{"formula": "CF3 precursor or gas species adsorbed on hydroxylated anatase TiO2(001), terminal OH site density 4.7/nm²", "case": "coverage 0.78 per nm², intact", "xc": "r²SCAN+rVV10", "remark": "a self-trapped state could be lower; the gap nearly closes, so it's sensitive to the cell and method; the real surface's reconstruction is left out; at best metastable, as a reacted form is lower in r2SCAN+rVV10; a bond of the surface opens", "shortest bond length between an C atom of the adsorbate and an O atom of the surface [angstrom]": 1.31, "shortest hydrogen bond donated by surface O-H groups, H···F distance [angstrom]": 1.87, "largest adsorption-induced change in C-F bond length [angstrom]": 0.068}